* Zr2Ru3Ga2 [C2/m]: r²SCAN permittivity at 633 nm (ε1) 11, permittivity at 633 nm (ε2) 22
* hexagonal IrNbZn [P-62m, #189]: r²SCAN permittivity at 633 nm (ε1) 11, permittivity at 633 nm (ε2) 29
* trigonal P2SeY3 [P-3m1, #164]: r²SCAN permittivity at 633 nm (ε1) 5.8, permittivity at 633 nm (ε2) 1.3
* tetragonal IrLaOP [P4/nmm, #129]: r²SCAN permittivity at 633 nm (ε1) 7.9, permittivity at 633 nm (ε2) 4.8
* cubic AgInLa2 [Fm-3m, #225]: r²SCAN permittivity at 633 nm (ε1) -0.94, permittivity at 633 nm (ε2) 18
* tetragonal Co4Rh3 [I4/mmm, #139]: r²SCAN permittivity at 633 nm (ε1) -15, permittivity at 633 nm (ε2) 26
* cubic Cu3Ni [Pm-3m, #221]: r²SCAN permittivity at 633 nm (ε1) -6.3, permittivity at 633 nm (ε2) 20
* orthorhombic PdRhW [Cmcm, #63]: r²SCAN permittivity at 633 nm (ε1) 6.7, permittivity at 633 nm (ε2) 33
* tetragonal Co2LaSb2 [P4/nmm, #129]: r²SCAN permittivity at 633 nm (ε1) 4.2, permittivity at 633 nm (ε2) 13
* cubic CoFe2Sn [F-43m, #216]: r²SCAN permittivity at 633 nm (ε1) -5.5, permittivity at 633 nm (ε2) 23
* HoMnGe [Pnma]: r²SCAN permittivity at 633 nm (ε1) 4.5, permittivity at 633 nm (ε2) 14
* Ta2Ni3B2 [Cmmm]: r²SCAN permittivity at 633 nm (ε1) -1.4, permittivity at 633 nm (ε2) 25
* orthorhombic Ru5Sc6Zn [Immm, #71]: r²SCAN permittivity at 633 nm (ε1) 0.22, permittivity at 633 nm (ε2) 14
* orthorhombic Ir5Pt [Cmmm, #65]: r²SCAN permittivity at 633 nm (ε1) -24, permittivity at 633 nm (ε2) 35
* ScCoB4 [Pbam]: r²SCAN permittivity at 633 nm (ε1) 6.2, permittivity at 633 nm (ε2) 16
* Y3Ru2Ga9 [Immm]: r²SCAN permittivity at 633 nm (ε1) 8.8, permittivity at 633 nm (ε2) 26
* V2NiRh [P4/mmm]: r²SCAN permittivity at 633 nm (ε1) -8.5, permittivity at 633 nm (ε2) 38
* orthorhombic AgAuSe4Sn [Imma, #74]: r2SCAN+rVV10 permittivity at 633 nm (ε1) 4.1, permittivity at 633 nm (ε2) 7.4
* cubic Cd2LiPt [Fm-3m, #225]: r²SCAN permittivity at 633 nm (ε1) -14, permittivity at 633 nm (ε2) 5.5
* tetragonal BiHf12In3 [P4/mmm, #123]: r²SCAN permittivity at 633 nm (ε1) -5.3, permittivity at 633 nm (ε2) 21
* La2MgPt3Sn4 [P-4m2]: r²SCAN permittivity at 633 nm (ε1) 3.4, permittivity at 633 nm (ε2) 16
* hexagonal AuIrNiZn3Zr3 [P-6, #174]: r²SCAN permittivity at 633 nm (ε1) 4.9, permittivity at 633 nm (ε2) 27
* tetragonal Ag5Al4 [I4/mmm, #139]: r²SCAN permittivity at 633 nm (ε1) -18, permittivity at 633 nm (ε2) 17
* tetragonal Ag3Sc2Y [P4/mmm, #123]: r²SCAN permittivity at 633 nm (ε1) -2.8, permittivity at 633 nm (ε2) 6.8
* NbW2Ir3 [P4/mmm]: r²SCAN permittivity at 633 nm (ε1) 9.4, permittivity at 633 nm (ε2) 29
* monoclinic Pd3Zn8 [C2/m, #12]: r²SCAN permittivity at 633 nm (ε1) -10, permittivity at 633 nm (ε2) 15
* orthorhombic IrPdSi [Pnma, #62]: r²SCAN permittivity at 633 nm (ε1) 1.4, permittivity at 633 nm (ε2) 20
* cubic AgBa4Bi3O12 [Im-3m, #229]: r²SCAN permittivity at 633 nm (ε1) 4.3, permittivity at 633 nm (ε2) 3.1
* Y6Mg5In [Cmmm]: r²SCAN permittivity at 633 nm (ε1) -1.5, permittivity at 633 nm (ε2) 18
* cubic CdF6MoTl2 [Fm-3m, #225]: r2SCAN+U permittivity at 633 nm (ε1) -0.20, permittivity at 633 nm (ε2) 2.1
* tetragonal Ca2Pt3RhSn4 [P-4m2, #115]: r²SCAN permittivity at 633 nm (ε1) -11, permittivity at 633 nm (ε2) 16
* monoclinic AgAuBaBi2 [P2_1/m, #11]: r2SCAN+rVV10 permittivity at 633 nm (ε1) 1.4, permittivity at 633 nm (ε2) 16